Simulation summary

wurtzite ZnO [P63mc], Al on Zn's site next to Cu on Zn's site, charge +1, Cs symmetry, local vibrational mode: the 7th highest of 7, in a phonon gap
functional: DFT-r2SCAN
inclination to the c axis of the motion of the aluminum atom in the defect: 54 °